Formula	Symmetry	Method	Magnetic moment per atom [μB/atom]
monoclinic SrTeO4	P21/c, #14	r2SCAN+rVV10	0.0
KLuZnTe3	Cmcm	DFT-r2SCAN	0.0
orthorhombic Hf3O3N2	Cmcm, #63	DFT-HSE06	0.0
monoclinic InZn3Sr2	Cm, #8	DFT-r2SCAN	0.0